* Ba2ScWO6 in R-3m: r2SCAN+U Sc quadrupolar coupling magnitude 1.15 MHz, highest nuclear quadrupole resonance frequency of scandium 0.246 MHz, electric field gradient Vzz at W -28.7 ×10²¹ V/m², EFG asymmetry parameter η at the W site 0.00, electric field gradient Vzz at O 2.30 ×10²¹ V/m², EFG asymmetry parameter η at the O site 0.88
* Nb2C in Pbcn: r²SCAN G 118 GPa, E-modulus 306 GPa, Poisson's coefficient ν 0.29, theoretical density 7.80 g/cm^3, bulk modulus −V(∂P/∂V) 248 GPa, elastic anisotropy (universal index) 0.08; vs experimental value: Nb2C (Fe2N type, P63/mmc): density 7800 kg/m³
* SmZnPO in R-3m: r²SCAN electron occupation of the 2p subshell per oxygen atom 4.9, O 2p-band center vs. VBM (occupied states) -4.25 eV
* LaMgPd2Ga in I-4m2: r²SCAN DOS at EF 0.54 per eV per atom
* Ba3Ca3Mn2N8 in P212121: r²SCAN volume per atom 16.6 Å3/atom
* RbBiCoF6 in P3: r2SCAN+U E above hull 74 meV atom⁻¹, theoretical density 5.04 g/cm^3, DFT+SOC formation energy -2.525 eV/atom
* Ca2CdO2Cl2 in C2/m: r²SCAN E above hull 24 meV atom⁻¹, cohesive energy of the solid 4.38 eV/atom, theoretical density 3.52 g/cm^3
* KCeUS4 in Imma: r2SCAN+rVV10 volume per atom 30.9 Å3/atom
* AgAlP2S6 in Fdd2: r2SCAN with spin–orbit coupling valence-band spin-splitting energy 2 meV, conduction-band spin splitting Δc 0.00 meV
* LaFe2Ga2B in P4/mmm: r²SCAN electron occupation of the 4s subshell per gallium atom 1.1, DOS-weighted average of E − EF over occupied Ga 4s states -6.65 eV, electron occupation of the 4p subshell per gallium atom 2.2, DOS-weighted average of E − EF over occupied Ga 4p states -2.86 eV, electron occupation of the 2p subshell per boron atom 2.5, DOS-weighted average of E − EF over occupied B 2p states -3.20 eV
* Cs4AuBrF2 in I4/mmm: r2SCAN shifted to the HSE06 gap with spin–orbit coupling n(E ⊥ c) at 589 nm 1.83, real part of the refractive index for E ∥ c at 589 nm 1.85
* Tl2BiAuCl6 in P1: r2SCAN+rVV10 energy offset between the first and second valence bands 0.56 eV
* Zr2CoRhBi2 in Pm: r²SCAN elastic constant C46 -9.3 GPa
* PbCrPaO6 in P312: r²SCAN volume per atom 12.9 Å3/atom
* VIr3In2 in P4/mmm: r²SCAN 3d-projected local density of states at the Fermi level per eV per vanadium atom 1.16, 5d-projected local density of states at the Fermi level per eV per iridium atom 0.46, 5s-projected local density of states at the Fermi level per eV per indium atom 0.028, 5p-projected local density of states at the Fermi level per eV per indium atom 0.14
* Cr4Zr3NbF24 in Pm: r2SCAN+U maximum local spin magnetic moment μ_spin within a sphere 3.15 μB